Calculated properties

1. Al2CoF9 in #164: r²SCAN K_0 126 GPa
2. GeHoNb in #129: r²SCAN K_0 110 GPa
3. ordered Zr0.25Ti0.75 in #194: PBEsol K_0 112 GPa
4. Ge6La5 in #65: r²SCAN K_0 68 GPa
5. Dy2InTe in #63: r²SCAN+rVV10 K_0 68 GPa
6. BO2Tl in #76: r²SCAN K_0 22 GPa
7. AlRh4Zn3 in #139: r²SCAN K_0 201 GPa
8. BaCrF5 in P212121: r²SCAN+U K_0 49 GPa
9. Mg2Rh in #139: r²SCAN K_0 72 GPa
10. Bi12MoO28Ta3 in #1: r²SCAN K_0 95 GPa
11. Cu15Ge4 in #220: PBEsol K_0 153 GPa
12. BaGaN in #63: r²SCAN+rVV10 K_0 58 GPa
13. ZrTiInN in P63mc: r²SCAN K_0 146 GPa
14. La7Rh3 in #186: r²SCAN K_0 46 GPa
15. GeNiO3 in #148: r²SCAN+U+rVV10 K_0 221 GPa
16. MnRe3Ta2 in #194: r²SCAN K_0 270 GPa
17. CuGe2Pr in #63: r²SCAN K_0 92 GPa
18. CuC6O4N6H4 in C2/m: r²SCAN+rVV10 K_0 21 GPa
19. Ti2FeRu2Rh3B2 in Pbam: r²SCAN K_0 249 GPa
20. GeLu3Se2 in #71: r²SCAN+rVV10 K_0 84 GPa
21. Ba2O8V2Zn in #14: r²SCAN K_0 66 GPa
22. Ga3RuZr2 in #194: r²SCAN K_0 151 GPa
23. NaSr5Tl6 in #71: r²SCAN K_0 28 GPa
24. SSb4Sc5 in #87: r²SCAN K_0 75 GPa
25. FeNb4P in #97: r²SCAN K_0 194 GPa
26. CaGe2NiRu in #119: r²SCAN K_0 107 GPa
27. GaO4ScZn in #11: r²SCAN K_0 157 GPa
28. NbPdTi2 in #225: r²SCAN K_0 156 GPa
29. AgNb2Te4 in #12: r²SCAN+rVV10 K_0 62 GPa
30. Al4CO4 in #36: r²SCAN+rVV10 K_0 139 GPa
31. B4Co2V in #71: r²SCAN K_0 311 GPa